DFT results

At the r2SCAN level, Al5AuNi4 [P4/mmm, No. 123] shows a mean Bader charge on nickel atoms of -1.92 e, a mean Bader charge on gold atoms of -1.46 e and a mean Bader charge on aluminum atoms of 1.83 e.

According to r2SCAN, AgCoBa2N [P4/mmm, No. 123] has an E_f of -0.4 eV atom⁻¹.

At the r2SCAN level, Ti6AuSb [Pm-3] shows a n(Sb 5p) per atom summed over filled states of 3.8 and an occupied Sb 5p band center relative to the Fermi level of -4.21 eV.

According to HSE06, Ag2GaSbSe4 [I-4] has a calculated band-gap energy of 1.4 eV.

At the r2SCAN level, Ga3Cu2NiZr2Sc [Amm2, No. 38] shows an absolute value of the nuclear quadrupole coupling constant of zirconium of 24.9 MHz, a frequency of the uppermost Zr NQR line of 7.26 MHz, an electric field gradient (EFG) Vzz at nickel nuclei of -1.93 ×10²¹ V/m², a quadrupole asymmetry parameter for nickel of 0.45, an absolute value of the nuclear quadrupole coupling constant of nickel of 7.57 MHz and a frequency of the uppermost Ni NQR line of 3.91 MHz.

According to r2SCAN, Cu2YO4 [I41/a, No. 88] has a hydrostatic pressure coefficient of the energy gap of -4.8 meV/GPa, a calculated change in band gap per unit volumetric strain of 0.82 eV, a calculated derivative of the smallest direct gap with respect to ln V of 0.69 eV, a normalized volume derivative of the magnetic moment, (V/M)(dM/dV) of 0.19 and a K of 171 GPa.

At the r2SCAN level, Co4Mg9Sc11 [Cmmm, No. 65] shows a bulk resistivity times mean free path along the axis where the product is largest of 29.5 ×10⁻¹⁶ Ω m² and a degree of transport spin polarisation of 40 %.

According to r2SCAN+rVV10, Sr8As5Br [I-4, No. 82] has an effective mass of holes in the a–b plane of 0.77 m0 and a c-axis hole effective mass of 1.1 m0.

At the r2SCAN level, BiPd5Mg2 [I4/mmm, No. 139] shows a n(Pd 4d) per atom summed over filled states of 9.5, an occupied Pd 4d band center relative to the Fermi level of -2.82 eV, a n(Bi 6s) per atom summed over filled states of 1.8, an occupied Bi 6s band center relative to the Fermi level of -11.12 eV, a n(Bi 6p) per atom summed over filled states of 3.1 and an occupied Bi 6p band center relative to the Fermi level of -4.13 eV.

According to r2SCAN+U, VCrInF6 [P312, No. 149] has a rigidity modulus of 13.1 GPa, a modulus of elasticity of 35.5 GPa, a negative ratio of transverse to axial strain of 0.35, a calculated density of 3.74 g/cm3, a K of 36.8 GPa and an A^U of 0.87.

At the r2SCAN+rVV10 level, PuFeRbSe3 [P21/m, No. 11] shows an absolute local spin moment on Fe including SOC of 3.30 μB and an absolute local spin moment on Pu including SOC of 4.54 μB.

According to r2SCAN+rVV10, Cs2Ce2TeS3 [P3m1] has an electron density-of-states effective mass of 1.7 m0, an effective conduction band density of states (300 K) of 5.6e+19 cm⁻³, an E(next same-spin CB) − E(lowest CB) of 0.03 eV, an energy of the opposite-spin conduction band minimum above the CBM of 0.14 eV, a mh* of 40 m0 and a hole DOS effective mass of 13 m0.

At the r2SCAN level, Sn4Pt2Sr [Pnma, No. 62] shows a mean Bader charge on strontium atoms of 1.35 e, a mean Bader charge on platinum atoms of -1.35 e and a mean Bader charge on tin atoms of 0.34 e.

According to r2SCAN, Fe5Co3 [Pmmm] has a cell volume per atom of 11 Å³/atom.

At the r2SCAN level, ZnCePN [R-3m, No. 166] shows an E(VB) − E(VB−1) of 0.00 eV.

At the r2SCAN level, IrCoLaGe2 [I-4m2, No. 119] shows a second-order elastic constant C11 of 203 GPa, a second-order elastic constant C12 of 65.8 GPa, a second-order elastic constant C13 of 87.4 GPa, a second-order elastic constant C33 of 165 GPa, a second-order elastic constant C44 of 72.9 GPa and a second-order elastic constant C66 of 41.1 GPa.

According to r2SCAN+rVV10, PaIn2Hg2I6 [C2/m, No. 12] has a n(Hg 5d) per atom summed over filled states of 10, a VBM-referenced center of mass of the occupied Hg 5d partial DOS of -5.42 eV, a n(In 5s) per atom summed over filled states of 2.0, a VBM-referenced center of mass of the occupied In 5s partial DOS of -3.57 eV, a n(In 5p) per atom summed over filled states of 1.0 and a n(Pa 6d) per atom summed over filled states of 2.4.

At the r2SCAN + spin-orbit coupling level, AmAl2S4 [Cccm, No. 66] shows a magnetocrystalline anisotropy K of 5.20 MJ/m³ and a magnetic anisotropy ΔE of 5.2 meV per magnetic atom.

According to r2SCAN, ScBC [P63/mmc, No. 194] has a scandium 3d density of states at the Fermi energy per eV per scandium atom of 0.24, a boron 2p density of states at the Fermi energy per eV per boron atom of 0.048 and a carbon 2p density of states at the Fermi energy per eV per carbon atom of 0.041.

At the r2SCAN+U level, Cs2CaPuBr6 [Fm-3m] shows a shortest Ca–Br distance of 2.85 Å, a shortest Pu–Br distance of 2.98 Å and a shortest Cs–Br distance of 4.12 Å.

At the r2SCAN level, VPrGe3 [P63/mmc, No. 194] shows an absorption cross section per particle volume (C_abs/V) for a small sphere immersed in water, 400 to 700 nm of 8.0 μm²/μm³ and an absorption cross section per particle volume (C_abs/V) for a small sphere immersed in water, 700 to 1350 nm of 2.4 μm²/μm³.

At the HSE06 level, barium ruthenate [P3m1, No. 156] shows a calculated band-gap energy of 1.5 eV.

According to r2SCAN, YScRuPt [F-43m] has a bare plasma frequency ωpl of 4.36 eV, a square root of the mean-square Fermi velocity of 6.20 ×10⁵ m/s and a ρλ of 17.0 ×10⁻¹⁶ Ω m².

According to HSE06, MgSrBaAsP [Cmc21, No. 36] has a calculated smallest direct band-gap energy Eg,dir of 1.72 eV and a calculated Eg (with SOC) of 1.59 eV.

At the r2SCAN level, Ti4Ca4GeSi3O20 [P1, No. 1] shows an electric field gradient (EFG) Vzz at germanium nuclei of 2.42 ×10²¹ V/m², a quadrupole asymmetry parameter for germanium of 0.45, an absolute value of the nuclear quadrupole coupling constant of germanium of 11.5 MHz and a frequency of the uppermost Ge NQR line of 1.88 MHz.

At the r2SCAN level, Al5RhZr [P4/mmm, No. 123] shows a calculated band-gap energy of 0.0 eV.

At the r2SCAN level, CuPd6W [P4/mmm, No. 123] shows an interband imaginary permittivity ε″ at 3 eV of 18 and an interband imaginary permittivity ε″ at 5 eV of 6.0.

According to r2SCAN, Y5NS4 [I4/mmm, No. 139] has a density of states at the Fermi level of 0.33 per eV per atom.

At the r2SCAN+rVV10 level, Ag5Br5Cl2 [P-1, No. 2] shows a cell volume per atom of 24 Å³/atom.

At the r2SCAN level, Ni5GeB [P4/mmm] shows a cell volume per atom of 10 Å³/atom.

At the HSE06 level, Rb4AmO4 [C2/m] shows a calculated band-gap energy of 0.0 eV.

According to r2SCAN, Cu2TmSi2 [I4/mmm, No. 139] has a n(Tm 5d) per atom summed over filled states of 2.4, an occupied Tm 5d band center relative to the Fermi level of -3.20 eV, a n(Cu 3d) per atom summed over filled states of 9.7, an occupied Cu 3d band center relative to the Fermi level of -4.00 eV, a n(Si 3p) per atom summed over filled states of 3.3 and an occupied Si 3p band center relative to the Fermi level of -3.86 eV.